{"formula": "MoSi2-type Hf2Cu", "sg": "I4/mmm", "case": "r2SCAN structure", "xc": "HSE06 + Boltzmann transport with a constant relaxation time", "remark": "the same calculation in r2SCAN missed its lab check on Hall coefficients for a constant mean free path; a component's sign depends on the scattering that is assumed", "ordinary low-field Hall coefficient R_H for B ∥ a at 295 K (negative for electrons) [×10⁻¹⁰ m³/C]": 8.95, "normal Hall coefficient at 295 K in a weak magnetic field parallel to c (negative for n-type conduction) [×10⁻¹⁰ m³/C]": 0.568, "orientationally averaged weak-field ordinary Hall coefficient at 295 K [×10⁻¹⁰ m³/C]": 6.16}
{"formula": "a-InGaZnO (In:Ga:Zn = 1:2:1)", "case": "O atom (neighbours Ga at 1.86 Å (which has 3 O), Ga at 1.89 Å (5 O), Zn at 1.93 Å (4 O); 2.48 Å from the defect) at an O vacancy (charge 0; the missing O was bonded to 2 Ga and 1 Zn; nearest metals Ga at 1.5 Å, Ga at 1.6 Å, Zn at 2.1 Å, Zn at 3.4 Å and Ga at 3.5 Å), broadening of 1 eV, energy axis shifted so the ZnO peak matches experiment", "xc": "r2SCAN with half a core hole", "remark": "such values missed their lab check; a learned potential made the glass", "O K-edge XANES onset energy at σ = 0.25 Mb [eV]": 532.00, "O K-edge XAS intensity-weighted average energy (IWAE, 528–548 eV) [eV]": 539.32, "photon energy of the 1st of 4 absorption maxima at the oxygen K edge [eV]": 534.4, "energy of the 2nd of 4 peaks in the O K-edge XANES [eV]": 536.4, "oxygen K-edge NEXAFS peak position (3rd peak out of 4) [eV]": 538.6, "energy of the 4th of 4 peaks in the oxygen K-edge X-ray absorption spectrum [eV]": 543.5}
{"formula": "amorphous SiO2 with 4.1 OH per nm²", "case": "reaction [C2H3O2]* + MoO2Br2 → Br* + [C2H3O2]MoO2Br at a full inhibitor layer of acetic acid (bound by AcOH + OH* → C2H3O2* + H2O; 3.4 per nm²), less one molecule per cell,, 1.45 nm² cell", "xc": "r2SCAN+rVV10", "remark": "not checked against measurements; one patch of a glass that a learned potential made; the slab has a lower form", "E_TS relative to the separated reactants [eV]": 1.05, "activation barrier relative to the adsorbed state [eV]": 1.89, "ΔE, separated reactants → adsorbed products [eV]": -0.25, "E(separated products) − E(separated reactants) [eV]": 0.47}
{"formula": "hydroxylated monoclinic ZrO2(-111), with 4.5 bridging OH per nm²", "case": "reaction O-H* + O-Hf(NEtMe)3* → (O)2Hf(NEtMe)2* + HNEtMe (later ligand exchange; following O-H* + Hf(NEtMe)4 → O-Hf(NEtMe)3* + HNEtMe; the grafted Hf is bonded to two O of the surface), 1.33 nm² cell", "xc": "r2SCAN+rVV10", "remark": "not checked against measurements", "reaction energy to infinitely separated products (best site among those sampled) [eV]": 0.95, "surface reaction energy excluding product desorption [eV]": 0.87}
{"formula": "wurtzite-phase AlN in which 12.5% of the cations are replaced by magnesium and 12.5% by hafnium, with the substituents filling entire cation columns along the polar axis", "case": "Al₃₆Mg₆Hf₆N₄₈ periodic cell, no epitaxial constraint, relaxed lattice", "xc": "PBEsol", "remark": "the same calculation in r2SCAN+rVV10 missed its lab check", "ε_xx^∞ (x ⊥ c)": 4.98, "extraordinary component of the high-frequency dielectric tensor, E ∥ c": 5.26}
{"formula": "a-InZnO (In:Zn = 1:1)", "case": "O atom (neighbours Zn at 1.93 Å (which has 4 O), Zn at 1.98 Å (3 O), In at 2.18 Å (5 O), In at 2.44 Å (5 O); 2.83 Å from the defect) at an O vacancy holding two H (charge 0; as two H on metals; the missing O was bonded to 2 In and 1 Zn; nearest metals Zn at 1.9 Å, In at 2.0 Å, In at 2.1 Å, In at 3.1 Å and In at 3.4 Å)", "xc": "r2SCAN", "remark": "not checked against measurements; a learned potential made the glass; includes a lasting rearrangement of the glass; with the core hole its sign may differ", "initial-state O 1s binding energy relative to the average for oxygen in the defect-free film [eV]": 0.18, "initial-state oxygen 1s core-electron binding energy minus that of the same atom without the defect [eV]": 0.33}
{"formula": "scandium-doped tetragonal Hf₀.₅Zr₀.₅O₂ (space group P42/nmc) with Sc on 6.25% of its cation sites and compensating vacancies on 1.56% of its O sites", "case": "polar-phase (111) in-plane lattice, ε_∥ = -3%, this phase in its lowest-energy epitaxial orientation, single quasirandom Hf₁₅Zr₁₅Sc₂O₆₃ supercell", "xc": "r2SCAN+rVV10", "remark": "the tetragonal cell is distorted, and is tetragonal only on average", "mean Z* of Sc [e]": 3.94, "mean Z* of Hf [e]": 5.07, "mean Z* of Zr [e]": 5.19, "mean Z* of O [e]": -2.57}
{"formula": "BF₃(ads) on Ir(211)", "xc": "detailed balance with unit sticking on rev-vdW-DF2", "remark": "this method missed its lab check on binding energies", "log10 of the rate constant for desorption in s⁻¹ at 200 °C": 12.5, "log10 of the rate constant for desorption in s⁻¹ at 300 °C": 12.8, "log10 of the rate constant for desorption in s⁻¹ at 400 °C": 12.9}
{"formula": "reaction Co(Me-amd)2* + O* → Co(CH3NC(CH3)NCH2)(Me-amd)* + OH* on Co(0001)", "case": "Me-amd: N,N'-dimethylacetamidinate", "xc": "harmonic transition-state theory on rev-vdW-DF2", "remark": "this method missed its lab check on barriers", "base-10 logarithm of the per-site forward rate constant in s⁻¹ at 200 °C and unit coverages": 2.7, "base-10 logarithm of the per-site forward rate constant in s⁻¹ at 300 °C and unit coverages": 4.6, "base-10 logarithm of the per-site forward rate constant in s⁻¹ at 400 °C and unit coverages": 5.9, "log10(k_rev/s⁻¹) at 300 °C, per site at unit coverages": 6.4}
{"formula": "cubic BN", "sg": "F-43m, #216", "case": "W atom occupying a B lattice site, defect conc. 1E20/cm3, q = +1, 2 unpaired e⁻, excl. free-carrier scattering", "xc": "r2SCAN + T-matrix and Boltzmann transport", "remark": "this method missed its lab check on dopants that give free carriers; leaves out scattering by the defect's spin or reorientation", "lattice thermal conductivity κ_L at room temperature in the mass-only approximation for defect scattering [W m-1 K-1]": 318}
{"formula": "transition state for the gas-phase addition reaction RuO₄ + CH₃OH → RuO₂(OHCH₂O)(OH)", "case": "singlet PES", "xc": "ωB97X-D3(BJ)", "remark": "spin-contaminated", "imaginary frequency magnitude [cm-1]": 1224, "overall charge on the first reactant's atoms by Hirshfeld (stockholder) partitioning [e]": -0.23, "magnitude of the net spin population on the first reactant's atoms": 0.47}
{"formula": "hexagonal ZnO", "sg": "P6₃mc, #186", "case": "(10-10) IDB*, 2% biaxial tensile strain in the plane", "xc": "HSE06 on r2SCAN geometries", "remark": "not checked against measurements", "fault energy per unit area [mJ/m²]": 106}
{"formula": "gas-phase dissociative ionization e⁻ + SnMeF → SnF⁺ + CH3 + 2 e⁻", "xc": "ωB97M-V//ωB97X-D3(BJ)", "remark": "not checked against measurements", "thermodynamic threshold (T = 0 K) [eV]": 9.65}
{"formula": "otherwise hydrogen-covered silicon (001)-(2×1) surface with SB steps in the nonrebonded configuration", "case": "reaction H2O(g) → OH* + H* (dissociative adsorption) at two neighbouring atoms of a step's edge (bare Si and bare Si), slab model with a 4.73 nm² lateral cell", "xc": "r2SCAN+rVV10", "remark": "this method missed its lab check on barriers; a lower path may exist; a spin crossing wasn't calculated", "E_a from the adsorbed state [eV]": 0.07, "E_TS relative to separated reactants [eV]": -0.82, "reverse reaction barrier [eV]": 2.08}
{"formula": "gaseous [ZnMeBr]2", "xc": "PBE0-D3(BJ)", "permanent electric dipole moment [D]": 0.00, "HOMO level [eV]": -7.55, "theoretical E_LUMO − E_HOMO [eV]": 6.65, "zero-point energy (ZPE) [kJ mol⁻¹]": 191.7, "molar entropy under standard conditions of pressure, 298 K [J/(mol K)]": 488, "harmonic vibrational frequency of the most intense IR band [cm-1]": 194}
{"formula": "rhombohedral Ti₈C₅", "sg": "R-3m, #166", "case": "DFT-r2SCAN optimised crystal structure", "xc": "PBEsol + Boltzmann transport with a constant mean free path", "remark": "the same calculation in r2SCAN missed its lab check", "ordinary low-field Hall coefficient R_H for B ∥ a at 295 K (negative for electrons) [×10⁻¹⁰ m³/C]": 3.37, "normal Hall coefficient at 295 K in a weak magnetic field parallel to c (negative for n-type conduction) [×10⁻¹⁰ m³/C]": -0.023, "orientationally averaged weak-field ordinary Hall coefficient at 295 K [×10⁻¹⁰ m³/C]": 2.24}
{"formula": "rutile TiO2 with 1 Zn for Ti and 2 F for O in 8 formula units", "case": "lowest arrangement found, stress-free, space group C2/m, the ideal rutile cell's axes a ≤ b, single domain at 0 K and fixed strain", "xc": "r2SCAN+rVV10 with PBEsol's Born charges and ε∞", "remark": "this method missed its lab check; undoped rutile TiO2 comes out much too soft", "average static dielectric constant": 108, "a-axis static dielectric constant": 112, "ε_b(0)": 112, "static dielectric constant along c": 98.4}
{"formula": "CH₂C(C)C(C)CH₂O* → CH₂C(C)C(C)CH₂* + O* on Ru(0001)", "xc": "rev-vdW-DF2", "C–O distance in the transition state, breaking bond [Å]": 1.99, "magnitude of the imaginary frequency at the transition state in the rigid-slab approximation [cm-1]": 391, "Bader charge on the adsorbate in the transition state (net) [e]": -1.67, "ZPE correction to E_a,fwd [eV]": -0.06}
{"formula": "gas-phase dissociative ionization e⁻ + TeMe(SH) → Te(SH)⁺ + CH3 + 2 e⁻", "xc": "r2SCAN-D4//ωB97X-D3(BJ)", "remark": "not checked against measurements; a ground state's spin is unsure", "thermodynamic threshold (T = 0 K) [eV]": 10.42}
{"formula": "a-InGaZnO (In:Ga:Zn = 5:1:6)", "case": "O atom (bonded to 1 In and 2 Zn; 2.65 Å from the defect) at an O vacancy (charge +2; the missing O was bonded to 2 In and 2 Zn; nearest metals In at 2.2 Å, Zn at 2.2 Å, Zn at 2.2 Å, In at 2.3 Å and Zn at 3.6 Å)", "xc": "r2SCAN", "remark": "not checked against measurements; a learned potential made the glass; includes a lasting rearrangement of the glass; without the cell's charged background, about 0.2 eV higher per unit of positive charge; with the core hole its sign may differ", "initial-state O 1s binding energy relative to the average for oxygen in the defect-free film [eV]": 0.04, "initial-state oxygen 1s core-electron binding energy minus that of the same atom without the defect [eV]": 0.28}
{"formula": "CH₄ on GaN(0001) terminated by a 3:1 mix of OH and H₂O on the top Ga atoms", "case": "molecular adsorption, coverage 0.95 nm⁻²", "xc": "r2SCAN+rVV10", "remark": "not checked against measurements; the slab has an unscreened polarization field; the surface is metastable, as it has a lower form", "electronic adsorption energy ΔE_ads, exothermic negative [eV]": -0.15}
{"formula": "bare Si(100), with buckled dimers (p(2×2)) versus amorphous Si3N4 with 4.3 NH2 and 4.3 NH per nm²", "case": "initial uptake of SiHCl3 with no inhibitor, precursor gas at 10 Pa", "xc": "transition-state theory on r2SCAN+rVV10 (no better than guessing on published processes)", "remark": "this method missed its lab check on sticking probabilities; first steps on ideal surfaces, not a film's selectivity; one patch of a glass that a learned potential made; the slab has a lower form; this approach missed its lab check on selectivity", "log10[r_uptake(bare Si)/r_uptake(Si₃N₄)] at 400 °C": -0.3, "log10[r_uptake(bare Si)/r_uptake(Si₃N₄)] at 500 °C": -0.1, "log10[r_uptake(bare Si)/r_uptake(Si₃N₄)] at 600 °C": -0.2}
{"formula": "reaction Ru(acac)(CO)2* → Ru(CO)2* + acac* on Ru/Si-terminated CsCl-type RuSi(110)", "case": "acac: acetylacetonate", "xc": "rev-vdW-DF2", "remark": "the saddle is mainly another motion than the bond's breaking", "Ru–O distance in the transition state, breaking bond [Å]": 3.31, "magnitude of the imaginary frequency at the transition state in the rigid-slab approximation [cm-1]": 97, "Bader charge on the adsorbate in the transition state (net) [e]": -1.53, "ZPE correction to E_a,fwd [eV]": -0.05}
{"formula": "amorphous Si3N4 with 4.3 NH2 and 4.3 NH per nm²", "case": "(tert-butylimido)tris(dimethylamido)tantalum adsorbed, 1.16 nm² cell", "xc": "transition-state theory on rev-vdW-DF2//r2SCAN+rVV10", "remark": "not checked against measurements; crowded by its periodic images; one patch of a glass that a learned potential made; the slab has a lower form", "E_a(molecular desorption, 250 °C) in the Arrhenius rate law [eV]": 0.88, "log10 of the rate coefficient for molecular desorption in s⁻¹ at 150 °C": 8.9, "log10 of the rate coefficient for molecular desorption in s⁻¹ at 250 °C": 10.9, "log10 of the rate coefficient for molecular desorption in s⁻¹ at 350 °C": 12.2, "log10 of the rate coefficient for molecular desorption in s⁻¹ at 450 °C": 13.2}
{"formula": "amorphous HfO₂ with 6.7 OH/nm²", "case": "reaction [C2H5O]* + Hf(OtBu)4 → OtBu* + [C2H5O]Hf(OtBu)3 (Hf(OtBu)4 = tetrakis(tert-butoxo)hafnium) at a full inhibitor layer of ethanol (bound by EtOH + OH* → C2H5O* + H2O; 5.9 per nm²), 1.19 nm² of surface per supercell", "xc": "ωB97M-V//r2SCAN+rVV10", "remark": "not checked against measurements; crowded by its periodic images; from a constrained structure, not a true saddle; one patch of a glass that a learned potential made; the constraint may raise the top", "activation barrier relative to the adsorbed state [eV]": 2.76}
{"formula": "amorphous Si2N2O", "case": "one H2 molecule, at one cell's bottleneck, in a ring of 5 Si and 5 N atoms, centred 2.09 Å from the nearest atom of the undisturbed glass, closest contact H to O 2.21 Å, at the transition state", "xc": "r2SCAN+rVV10", "remark": "a learned potential made the glass", "highest harmonic vibrational wavenumber of the guest in the rigid glass [cm-1]": 4380, "2nd highest guest harmonic frequency in the frozen-host approximation [cm-1]": 1030, "3rd highest harmonic frequency of the guest (host atoms fixed) [cm-1]": 750, "4th highest harmonic frequency from the guest-only partial Hessian [cm-1]": 690, "5th highest harmonic frequency from the guest-only partial Hessian [cm-1]": 540}
{"formula": "gaseous PtF5", "case": "10 Pa in N₂ carrier gas at 100 Pa", "xc": "unimolecular rate theory on PBE0-D3(BJ)", "remark": "the same calculation in ωB97M-V missed its lab check on main-group rates; spin-orbit coupling is treated only roughly", "decadic logarithm of the maximum total rate coefficient for single-step unimolecular decomposition in s⁻¹ at 100 °C": -2.7, "decadic logarithm of the maximum total rate coefficient for single-step unimolecular decomposition in s⁻¹ at 200 °C": 0.4, "decadic logarithm of the maximum total rate coefficient for single-step unimolecular decomposition in s⁻¹ at 300 °C": 2.3, "decadic logarithm of the maximum total rate coefficient for single-step unimolecular decomposition in s⁻¹ at 400 °C": 3.5, "temperature at which the maximum estimate of the total one-step unimolecular dissociation rate reaches 0.01 s⁻¹ [°C]": 120}
{"formula": "OsAl", "sg": "Pm-3m", "case": "B trapped at a vacancy of Os, B next to 7 Os and 1 Al, one Al atom moved from its own site to a site of Os", "xc": "RPBE on rescaled r2SCAN geometries", "remark": "not checked against measurements", "E_b of interstitial B to the vacancy (no ZPE, E_b > 0 for attraction) [eV]": 0.51, "trapping energy of interstitial boron at the vacancy (positive if trapping is favourable, including r2SCAN zero-point energy) [eV]": 0.60}
{"formula": "interstitial O in amorphous In-Zn oxide (In:Zn = 1:3)", "case": "at a site where it rests at charge 0 as a peroxide ion, with O bonded to Zn at 1.94 Å, Zn at 2.08 Å, Zn at 2.15 Å, and O bonded to Zn at 1.99 Å, Zn at 2.14 Å, Zn at 2.29 Å", "xc": "DD-PBE0", "remark": "a learned potential made the glass; not checked against measurements, and a related check on crystals missed; a single hole may be bound too weakly; one site in one model; includes a lasting rearrangement of the glass; a lower form of another sort isn't counted", "defect correlation energy U_eff [eV]": -1.56}
{"formula": "zinc- and silicon-codoped wurtzite AlN, with 16.7% and 16.7% of cation sites occupied, respectively", "case": "(0001) film, equibiaxial strain -1%, one SQS realization, cell contents Al₃₂Zn₈Si₈N₄₈", "xc": "r2SCAN+rVV10", "average effective coordination number of N": 3.7, "average bond distance of N to its bonded neighbors [Å]": 1.858}
{"formula": "dissociative electron ionisation of an isolated CF₃CH₂OH molecule giving neutral CF₃CHOH, H⁺ and 2 outgoing electrons", "case": "parent molecule: 2,2,2-trifluoroethanol", "xc": "B2GP-PLYP-D3(BJ)//ωB97X-D3(BJ)", "remark": "this method's mean absolute error is over its lab check's limit", "thermodynamic threshold (T = 0 K) [eV]": 17.57}
{"formula": "YGa6", "sg": "P4/nbm", "case": "r2SCAN structure", "xc": "HSE06", "average carrier speed at the Fermi level [×10⁵ m/s]": 11.9}